We ran ωB97M-V//ωB97X-D3(BJ) on the gas-phase dissociative electron attachment e⁻ + RuHF → RuH + F⁻ (remark: not checked against measurements; a ground state's spin is unsure) and found that its thermochemical threshold E_th(0 K) is 1.03 eV.

We ran r2SCAN-D4//ωB97X-D3(BJ) on the gas-phase electron-impact dissociative ionization e + InCl3(AsH3) → InCl2(AsH3)⁺ + Cl + 2e (remark: not checked against measurements) and found that its thermochemical threshold E_th(0 K) is 10.94 eV.

We ran r2SCAN-D4//ωB97X-D3(BJ) on the gas-phase reaction e + RhOCl → RhO + Cl⁺ + 2e (remark: not checked against measurements) and found that its thermochemical threshold E_th(0 K) is 16.51 eV.

We ran ωB97M-V//ωB97X-D3(BJ) on the ionizing electron–HOCH2CH2OH collision yielding a rearranged CH2CH2OH cation, neutral OH and 2 free electrons in the gas phase (parent molecule: ethylene glycol) and found that its thermochemical threshold E_th(0 K) is 10.33 eV.

We ran PBE0-D3(BJ)//ωB97X-D3(BJ) on the gas-phase dissociative ionization e⁻ + tBu-amd → (CH3)3CNCNC(CH3)3⁺ + CH3 + 2 e⁻ (parent molecule: the neutral radical of the N,N'-di-tert-butylacetamidinato ligand) (remark: not checked against measurements) and found that its thermochemical threshold E_th(0 K) is 8.73 eV.

We ran B2GP-PLYP-D3(BJ)//ωB97X-D3(BJ) on the gas-phase dissociative ionization e⁻ + Rh(EtCp)(CO)2 → Rh(EtCp)(CO) + CO⁺ + 2 e⁻ (remark: not checked against measurements; a ground state's spin is unsure) and found that its thermochemical threshold E_th(0 K) is 16.50 eV.

When the gas-phase ion-pair formation e⁻ + SiPh(OMe)3 → SiPh(OMe)2⁺ + OCH3⁻ + e⁻ is calculated with PBE0-D3(BJ)//ωB97X-D3(BJ) (remark: not checked against measurements), the thermochemical threshold E_th(0 K) is 9.30 eV.

When the gas-phase dissociative ionization e⁻ + SiMe2Cl2 → SiMeCl2⁺ + CH3 + 2 e⁻ is calculated with r2SCAN-D4//ωB97X-D3(BJ) (remark: not checked against measurements), the thermochemical threshold E_th(0 K) is 11.01 eV.

When the reaction SOF2(g) + e⁻ → SOF(g) + F⁻(g) is calculated with CCSD(T)//ωB97X-D3(BJ) (remark: not checked against measurements), the thermochemical threshold E_th(0 K) is 0.64 eV.

We ran B2GP-PLYP-D3(BJ)//ωB97X-D3(BJ) on the gas-phase dissociative electron attachment e⁻ + MoCp2H → MoCpH⁻ + Cp (remark: not checked against measurements) and found that its thermochemical threshold E_th(0 K) is 4.51 eV.

We ran PBE0-D3(BJ)//ωB97X-D3(BJ) on the gas-phase dissociative electron attachment e⁻ + Mo(iPrCp)2H2 → Mo(iPrCp)H2 + iPrCp⁻ (remark: not checked against measurements) and found that its thermochemical threshold E_th(0 K) is 3.25 eV.

We ran PBE0-D3(BJ)//ωB97X-D3(BJ) on the reaction IrCl3(NH2)(g) + e⁻ → IrCl2(NH2)(g) + Cl⁻(g) (remark: not checked against measurements) and found that its thermochemical threshold E_th(0 K) is -1.06 eV.

When the gas-phase dissociative electron attachment e⁻ + Li(O2CH) → Li⁻ + O2CH is calculated with B2GP-PLYP-D3(BJ)//ωB97X-D3(BJ) (remark: not checked against measurements), the thermochemical threshold E_th(0 K) is 5.00 eV.

When the gas-phase dissociative electron attachment e⁻ + HfMe3 → HfMe2⁻ + CH3 is calculated with PBE0-D3(BJ)//ωB97X-D3(BJ) (remark: not checked against measurements), the thermochemical threshold E_th(0 K) is 2.74 eV.

We ran PBE0-D3(BJ)//ωB97X-D3(BJ) on the gas-phase ion-pair formation e⁻ + WCl5(OMe2) → WCl5⁻ + Me2O⁺ + e⁻ (remark: not checked against measurements) and found that its thermochemical threshold E_th(0 K) is 7.05 eV.

When the reaction SnF4(NH3)(g) + e⁻ → SnF4⁺(g) + NH3(g) + 2e⁻ is calculated with ωB97M-V//ωB97X-D3(BJ) (remark: not checked against measurements), the thermochemical threshold E_th(0 K) is 15.20 eV.

We ran B2GP-PLYP-D3(BJ)//ωB97X-D3(BJ) on the gas-phase dissociative electron attachment e⁻ + Hf(MeCp)2Me → Hf(MeCp)2 + CH3⁻ (remark: not checked against measurements; a ground state's spin is unsure) and found that its thermochemical threshold E_th(0 K) is 3.32 eV.

When the gas-phase ion-pair formation e⁻ + GeMe3(SMe) → GeMe3⁺ + SMe⁻ + e⁻ is calculated with r2SCAN-D4//ωB97X-D3(BJ) (remark: not checked against measurements), the thermochemical threshold E_th(0 K) is 7.90 eV.

We ran PBE0-D3(BJ)//ωB97X-D3(BJ) on the gas-phase dissociative ionization e⁻ + NHCl → NH + Cl⁺ + 2 e⁻ (remark: not checked against measurements) and found that its thermochemical threshold E_th(0 K) is 15.72 eV.

We ran ωB97M-V//ωB97X-D3(BJ) on the gas-phase dissociative ionization e⁻ + InH2(NHtBu) → InH(NHtBu)⁺ + H + 2 e⁻ (remark: not checked against measurements) and found that its thermochemical threshold E_th(0 K) is 9.26 eV.

We ran B2GP-PLYP-D3(BJ)//ωB97X-D3(BJ) on the gas-phase dissociative ionization e⁻ + VCl3(OEt) → VCl2(OEt) + Cl⁺ + 2 e⁻ (remark: not checked against measurements) and found that its thermochemical threshold E_th(0 K) is 16.29 eV.

We ran PBE0-D3(BJ)//ωB97X-D3(BJ) on the gas-phase dissociative ionization e⁻ + GeMe3Cl → GeMe3⁺ + Cl + 2 e⁻ (remark: not checked against measurements) and found that its thermochemical threshold E_th(0 K) is 10.71 eV.

We ran ωB97M-V//ωB97X-D3(BJ) on the gas-phase dissociative electron attachment e⁻ + Co(allyl)(CO)3 → Co(CO)3 + allyl⁻ (remark: not checked against measurements; the double hybrid and the other functionals disagree) and found that its thermochemical threshold E_th(0 K) is 1.63 eV.

When the dissociative (e,2e) ionization of gas-phase Ge(OH) to OH⁺ and neutral Ge is calculated with ωB97M-V//ωB97X-D3(BJ) (remark: not checked against measurements; an atom's spin-orbit lowering may be too small), the thermochemical threshold E_th(0 K) is 17.18 eV.

We ran ωB97M-V//ωB97X-D3(BJ) on the gas-phase ion-pair formation e⁻ + TiCp2Me2 → TiCpMe2⁺ + Cp⁻ + e⁻ (remark: not checked against measurements) and found that its thermochemical threshold E_th(0 K) is 8.05 eV.

When the gas-phase dissociative ionization e⁻ + Ga(NMe2) → Ga + NMe2⁺ + 2 e⁻ is calculated with CCSD(T)//ωB97X-D3(BJ) (remark: not checked against measurements; a ground state's spin is unsure; the ion is taken intact, though it has a lower isomer), the thermochemical threshold E_th(0 K) is 12.13 eV.

We ran CCSD(T)//ωB97X-D3(BJ) on the dissociative (e,2e) ionization of gas-phase Ru(O2CH) to Ru⁺ and neutral O2CH (remark: not checked against measurements; an atom's spin-orbit lowering may be too small) and found that its thermochemical threshold E_th(0 K) is 11.08 eV.

When the gas-phase dipolar dissociation e⁻ + PbH → Pb⁺ + H⁻ + e⁻ is calculated with r2SCAN-D4//ωB97X-D3(BJ) (remark: not checked against measurements), the thermochemical threshold E_th(0 K) is 8.37 eV.

When the gas-phase dissociative ionization e⁻ + Cu(OH)(dmap) → Cu(dmap)⁺ + OH + 2 e⁻ (dmap: 1-dimethylamino-2-propoxo) is calculated with PBE0-D3(BJ)//ωB97X-D3(BJ) (remark: not checked against measurements), the thermochemical threshold E_th(0 K) is 10.20 eV.

When the gas-phase dissociative ionization e⁻ + CNMe → CN⁺ + CH3 + 2 e⁻ (parent molecule: methyl isocyanide) is calculated with B2GP-PLYP-D3(BJ)//ωB97X-D3(BJ) (remark: this method's mean absolute error is over its lab check's limit), the thermochemical threshold E_th(0 K) is 18.32 eV.

We ran B2GP-PLYP-D3(BJ)//ωB97X-D3(BJ) on the capture of a free electron by vapor-phase HfCl3(NiPr2) with dissociation to HfCl3⁻ + NiPr2 (remark: not checked against measurements) and found that its thermochemical threshold E_th(0 K) is 3.16 eV.

We ran ωB97M-V//ωB97X-D3(BJ) on dissociative electron ionisation of isolated TaCl4(NSi2H6) (products: TaCl4, rearranged NSi2H6⁺, 2 e⁻) (remark: not checked against measurements) and found that its thermochemical threshold E_th(0 K) is 9.56 eV.